Computed values

| Crystal | Space group | Theory | C<sub>44</sub> [GPa] | Voigt-Reuss-Hill Poisson ratio ν<sub>VRH</sub> | Theoretical Vickers hardness (H<sub>v</sub>, empirical model) [GPa] | Polycrystalline P-wave velocity [km s⁻¹] | v<sub>t</sub> (polycrystal) [km s⁻¹] | θ<sub>D</sub> from elastic constants [K] |
|---|---|---|---|---|---|---|---|---|
| Ge3C | P-4m2 | GFN1-xTB (tight binding) | 50.23 | 0.290 | 7.052 | 5.499 | 2.991 | 377.1 |
| tetragonal In<sub>2</sub>GaN<sub>3</sub> | I-4m2 | PBEsol | 93.21 | 0.311 | 9.712 | 5.896 | 3.090 | 426.7 |